Simulation summary

When MoScMgO4 (space group Imma) is calculated with r2SCAN+U, the phonon cutoff frequency is 683 cm⁻¹, the maximum longitudinal phonon frequency at the Gamma point is 683 cm⁻¹, the arithmetic mean of the phonon frequencies is 374 cm⁻¹, the Debye temperature from the mean lattice vibrational frequency is 718 K, the largest phonon DOS gap is 28 cm⁻¹ and the zero-point energy is 69.6 meV atom⁻¹.
We ran r2SCAN+rVV10 on YbI2 (space group P-3m1) (remark: without LO-TO splitting) and found that its top zone-centre optical mode is 125 cm⁻¹.
We ran r2SCAN+U on La2CoFeO6 (space group R-3) (at 300 K) and found that its phonon frequency below which 50% of the heat is carried is 83 cm⁻¹ and its phonon frequency below which 90% of the heat is carried is 323 cm⁻¹.
We ran DFT-r2SCAN on WO3 (space group P6_3cm) and found that its percent expansion of the a axis for 1% volume expansion is 0.25 and its percentage lattice strain Δc/c at 1% volume dilatation is 0.50.
When ScAl7N8 (space group Cm) is calculated with DFT-r2SCAN, the rms vibrational amplitude of Sc in the a direction at 298 K is 0.064 angstrom, the u_rms(Sc) along b at 298 K is 0.057 angstrom, the root-mean-square displacement of scandium along the c axis at 298 K is 0.060 angstrom, the rms vibrational amplitude of Al in the a direction at 298 K is 0.059 angstrom, the u_rms(Al) along b at 298 K is 0.057 angstrom and the root-mean-square displacement of aluminum along the c axis at 298 K is 0.058 angstrom.
We ran r2SCAN+U on GdVO3 (space group Pnma) and found that its percent expansion of the a axis for 1% volume expansion is 0.32, its Δb/b (%) per 1% ΔV/V is 0.33 and its percentage lattice strain Δc/c at 1% volume dilatation is 0.35.
We ran DFT-r2SCAN on SnSb2O6 (space group P-31m) and found that its electron–LO-phonon coupling constant α_e is 2.27, its electron polaron binding energy E_p is 94 meV, its m*_pol (electron) is 0.59 m₀, its hole Fröhlich coupling constant is 2.95, its polaron binding energy for holes is 123 meV and its polaron effective mass m_p* (holes) is 1.2 m₀.
When Cr2Li3Na3F12 garnet is calculated with r2SCAN+U, the vibrational free energy F_vib at T = 50 K is 57 meV atom⁻¹, the vibrational free energy F_vib at T = 100 K is 55 meV atom⁻¹, the vibrational free energy F_vib at T = 200 K is 45 meV atom⁻¹, the vibrational free energy F_vib at T = 298 K is 26 meV atom⁻¹, the vibrational free energy F_vib at T = 600 K is -69 meV atom⁻¹ and the vibrational free energy F_vib at T = 1000 K is -251 meV atom⁻¹.